* AgPaSe3 (Cmcm), temperature: 300, doping: 20: DFT (r2SCAN) inertial (conductivity) effective mass at 300 K with 10²⁰ electrons/cm³ 12.24 mₑ, Fermi surface complexity factor at 300 K for an electron concentration of 10²⁰ cm⁻³ 0.9, (S²σ)_max for electron doping along the highest-PF axis (CRTA, τ = 10 fs, T = 300 K) 18.7 μW/(cm K²), transport effective mass of holes for p = 10²⁰ cm⁻³ at 300 K 0.51 mₑ, p-type N<sub>v</sub>*K* at 300 K and a carrier density of 10²⁰ cm⁻³ 1.6, p-type PF_max (best axis, 300 K, τ = 10 fs) 8.8 μW/(cm K²)
* K2AuAlAs2 (P42/m), temperature: 300, doping: 20: r2SCAN with spin-orbit coupling inertial (conductivity) effective mass at 300 K with 10²⁰ electrons/cm³ 0.95 mₑ, peak thermoelectric power factor (PF) for electrons at 300 K with a constant relaxation time of 10 fs 19.3 μW/(cm K²), (S²σ)_max for electron doping along the highest-PF axis (CRTA, τ = 10 fs, T = 300 K) 20.6 μW/(cm K²), transport effective mass of holes for p = 10²⁰ cm⁻³ at 300 K 1.21 mₑ, power factor S²σ at optimal hole doping at 300 K for a relaxation time of 10 fs 5.9 μW/(cm K²), p-type PF_max (best axis, 300 K, τ = 10 fs) 11.9 μW/(cm K²)
* kesterite Cu<sub>2</sub>ZnGeTe<sub>4</sub>, temperature: 300, doping: 20: r2SCAN with spin-orbit coupling inertial (conductivity) effective mass at 300 K with 10²⁰ electrons/cm³ 0.33 mₑ, peak thermoelectric power factor (PF) for electrons at 300 K with a constant relaxation time of 10 fs 3.9 μW/(cm K²), (S²σ)_max for electron doping along the highest-PF axis (CRTA, τ = 10 fs, T = 300 K) 4.2 μW/(cm K²), transport effective mass of holes for p = 10²⁰ cm⁻³ at 300 K 0.45 mₑ, power factor S²σ at optimal hole doping at 300 K for a relaxation time of 10 fs 4.5 μW/(cm K²), p-type PF_max (best axis, 300 K, τ = 10 fs) 4.7 μW/(cm K²)
* Cs<sub>2</sub>PdBi<sub>2</sub> intermetallic (Cmcm), temperature: 300, doping: 20: r2SCAN with spin-orbit coupling inertial (conductivity) effective mass at 300 K with 10²⁰ electrons/cm³ 1.08 mₑ, peak thermoelectric power factor (PF) for electrons at 300 K with a constant relaxation time of 10 fs 22.7 μW/(cm K²), (S²σ)_max for electron doping along the highest-PF axis (CRTA, τ = 10 fs, T = 300 K) 55.4 μW/(cm K²), transport effective mass of holes for p = 10²⁰ cm⁻³ at 300 K 1.79 mₑ, power factor S²σ at optimal hole doping at 300 K for a relaxation time of 10 fs 13.5 μW/(cm K²), p-type PF_max (best axis, 300 K, τ = 10 fs) 24.8 μW/(cm K²)